Q: What does r2SCAN give for orthorhombic LaCu [Cmcm, No. 63]?
A: The N_5d(E_F) of La in states/(eV·La atom) is 1.04, the N_4f(E_F) of La in states/(eV·La atom) is 0.11 and the N_3d(E_F) of Cu in states/(eV·Cu atom) is 0.065.

Task: estimate the r2SCAN result for orthorhombic LaPdPtZn2 [Imm2, No. 44].
Answer: principal EFG component V_zz at the La site 4.99 ×10²¹ V/m², EFG asymmetry (La) 0.61, La quadrupolar coupling constant C_Q (absolute value) 24.8 MHz, max. NQR freq. (La) 5.11 MHz, principal EFG component V_zz at the Pd site 2.92 ×10²¹ V/m² and EFG asymmetry (Pd) 0.56

Q: What does r2SCAN give for tetragonal AgAu2Zn5 [I4/mmm, No. 139]?
A: The calculated band gap with SOC is 0.00 eV.

Q: What does r2SCAN give for triclinic NbPd4Au2 [P1, No. 1]?
A: The N_4d(E_F) of Nb in states/(eV·Nb atom) is 1.23, the N_4d(E_F) of Pd in states/(eV·Pd atom) is 0.34 and the N_5d(E_F) of Au in states/(eV·Au atom) is 0.12.

Task: estimate the r²SCAN+rVV10 result for triclinic C16H14Cl3N3O [P-1, No. 2].
Answer: formation energy from the elements -0.14 eV/atom

Q: What does r²SCAN+rVV10 give for PbGdCuSe3 [Cmcm]?
A: The VB1–VB2 splitting in the spin channel of the VBM is 0.01 eV.

Q: What does r²SCAN+rVV10 give for triclinic AgS2O6F2 [P-1, No. 2]?
A: The stiffness coefficient c45 is 1.5 GPa, the stiffness coefficient c46 is -1.1 GPa and the stiffness coefficient c56 is 4.6 GPa.

Q: What does r2SCAN give for tetragonal Cr2AlSi3 [P4mm, No. 99]?
A: The compression modulus is 189 GPa.